When tetragonal TiNbMnRu(110) in #99 (19.3 Å film) is calculated with MVS, the work function is 4.58 eV.
When tetragonal MnGe4Se5 in #79 is calculated with GGA-PBEsol, the volume is 20.9 Å³ per atom.